## SiCl2F2(ads) → SiClF2(ads) + Cl(ads) on C54-TiSi2(131) (Si/Ti termination, a < b < c)
harmonic transition-state theory on optB88-vdW//rev-vdW-DF2 results
remark: the same calculation in rev-vdW-DF2 missed its lab check on barriers
log10 of the forward rate coefficient in s⁻¹ at 200 °C: 10.9
log10 of the forward rate coefficient in s⁻¹ at 300 °C: 11.1
log10 of the forward rate coefficient in s⁻¹ at 400 °C: 11.4
log10 of the site-normalized backward rate constant in s⁻¹ at unit coverages, 300 °C: -8.4
log10 of the reactive sticking probability at 300 °C: 0.0

## reaction Ru(dmbd)(CO)3* → Ru(CH3C(CH)C(CH2)CH3)(CO)3* + H* on Ru(10-11), dmbd: 2,3-dimethylbutadiene
harmonic transition-state theory on optB88-vdW//rev-vdW-DF2 results
remark: the same calculation in rev-vdW-DF2 missed its lab check on barriers; it probably has a faster way to split
log10 of the forward rate coefficient in s⁻¹ at 200 °C: 10.7
log10 of the forward rate coefficient in s⁻¹ at 300 °C: 11.1
log10 of the forward rate coefficient in s⁻¹ at 400 °C: 11.5
log10 of the site-normalized backward rate constant in s⁻¹ at unit coverages, 300 °C: 4.3
log10 of the reactive sticking probability at 300 °C: 0.0

## MoOCl4(a) → MoOCl3(a) + Cl(a) on the Mo(321) surface with a preadsorbed hydrogen density of 10.8 atoms/nm², simulation cell of 1.11 nm² in the surface plane
harmonic transition-state theory on optB88-vdW//rev-vdW-DF2 results
remark: the same calculation in rev-vdW-DF2 missed its lab check on clean surfaces' barriers; it may split as it lands; may be too fast, as any rise to the separated fragments isn't counted
log10 of the forward rate coefficient in s⁻¹ at 200 °C: 12.6
log10 of the forward rate coefficient in s⁻¹ at 300 °C: 12.6
log10 of the forward rate coefficient in s⁻¹ at 400 °C: 12.6

## reaction Ti(CH3CH(CH3)O)3(NH)* → Ti(CH3CH(CH3)O)2(NH)* + CH3CH(CH3)O* on N/Ti-terminated TiN(100)
harmonic transition-state theory on optB88-vdW//rev-vdW-DF2 results
remark: the same calculation in rev-vdW-DF2 missed its lab check on barriers
log10 of the forward rate coefficient in s⁻¹ at 200 °C: -1.2
log10 of the forward rate coefficient in s⁻¹ at 300 °C: 1.2
log10 of the forward rate coefficient in s⁻¹ at 400 °C: 3.0
log10 of the site-normalized backward rate constant in s⁻¹ at unit coverages, 300 °C: 8.2

## the reaction cyclo[C(CH2CH3)CH2CH2CHCH]* → EtCpH* + H* on Al/Co-terminated CoAl(110), EtCpH: 1-ethylcyclopentadiene
harmonic transition-state theory on optB88-vdW//rev-vdW-DF2 results
remark: the same calculation in rev-vdW-DF2 missed its lab check on barriers
log10 of the forward rate coefficient in s⁻¹ at 200 °C: 7.8
log10 of the forward rate coefficient in s⁻¹ at 300 °C: 8.7
log10 of the forward rate coefficient in s⁻¹ at 400 °C: 9.3
log10 of the site-normalized backward rate constant in s⁻¹ at unit coverages, 300 °C: 2.9

## the reaction Cu(dmap)* → Cu(CH3N(CH3)CH2C(CH3)O)* + H* on Cu(111), dmap: 1-dimethylamino-2-propoxide
harmonic transition-state theory on r2SCAN+rVV10//rev-vdW-DF2 results
remark: the same calculation in rev-vdW-DF2 missed its lab check on barriers; the barrier may be too low, as DFT didn't follow the whole path
log10 of the forward rate coefficient in s⁻¹ at 200 °C: 0.8
log10 of the forward rate coefficient in s⁻¹ at 300 °C: 3.1
log10 of the forward rate coefficient in s⁻¹ at 400 °C: 4.8
log10 of the site-normalized backward rate constant in s⁻¹ at unit coverages, 300 °C: 4.4

## dissociation of adsorbed CH2N into HCN* and H* on Al-terminated θ-CuAl2(001)
harmonic transition-state theory on RPBE//rev-vdW-DF2 results
remark: the surface itself rearranges
log10 of the forward rate coefficient in s⁻¹ at 200 °C: 0.7
log10 of the forward rate coefficient in s⁻¹ at 300 °C: 2.9
log10 of the forward rate coefficient in s⁻¹ at 400 °C: 4.5
log10 of the site-normalized backward rate constant in s⁻¹ at unit coverages, 300 °C: 9.5

## the reaction cyclo[CCCH2CH2CCHCHCH2]* + O* → cyclo[CCCH2CHCCHCHCH2]* + OH* on Rh(211)
harmonic transition-state theory on rev-vdW-DF2 results
remark: this method missed its lab check on barriers
lg(kf/s⁻¹) at 200 °C, site-normalised, unit coverages: 1.2
lg(kf/s⁻¹) at 300 °C, site-normalised, unit coverages: 3.2
lg(kf/s⁻¹) at 400 °C, site-normalised, unit coverages: 4.7
log10 of the site-normalized backward rate constant in s⁻¹ at unit coverages, 300 °C: 0.7

## the reaction SiH3OC(CH3)(CHC(CH3)(O))* → acac* + SiH3* on Si-terminated IrSi(011) (axes b < a < c), acac: acetylacetonate
harmonic transition-state theory on RPBE//rev-vdW-DF2 results
remark: a lower, chelated state may have been missed; the path may rise further; it probably has a faster way to split; only an estimate, as no saddle converged; further bonds break past the saddle
log10 of the forward rate coefficient in s⁻¹ at 200 °C: 4.4
log10 of the forward rate coefficient in s⁻¹ at 300 °C: 6.0
log10 of the forward rate coefficient in s⁻¹ at 400 °C: 7.2

## surface reaction CH3* → CH2* + H* on the Si-terminated MnP-type RhSi(011) surface (axes b < a < c)
harmonic transition-state theory on RPBE//rev-vdW-DF2 results
log10 of the forward rate coefficient in s⁻¹ at 200 °C: -2.5
log10 of the forward rate coefficient in s⁻¹ at 300 °C: 0.0
log10 of the forward rate coefficient in s⁻¹ at 400 °C: 1.8
log10 of the site-normalized backward rate constant in s⁻¹ at unit coverages, 300 °C: 8.9

## H atom transfer from adsorbed CH3CHCH3 to the Al-terminated Al3Ti(110) surface, leaving CH3CHCH2*
harmonic transition-state theory on RPBE//rev-vdW-DF2 results
log10 of the forward rate coefficient in s⁻¹ at 200 °C: -0.5
log10 of the forward rate coefficient in s⁻¹ at 300 °C: 1.9
log10 of the forward rate coefficient in s⁻¹ at 400 °C: 3.5
log10 of the site-normalized backward rate constant in s⁻¹ at unit coverages, 300 °C: 9.1

## the reaction SiHCH3* → SiCH3* + H* on Si-terminated tetragonal WSi2(112)
harmonic transition-state theory on r2SCAN+rVV10//rev-vdW-DF2 results
remark: the same calculation in rev-vdW-DF2 missed its lab check on barriers; the barrier may be too low, as DFT didn't follow the whole path
log10 of the forward rate coefficient in s⁻¹ at 200 °C: 7.2
log10 of the forward rate coefficient in s⁻¹ at 300 °C: 8.2
log10 of the forward rate coefficient in s⁻¹ at 400 °C: 8.9
log10 of the site-normalized backward rate constant in s⁻¹ at unit coverages, 300 °C: 5.6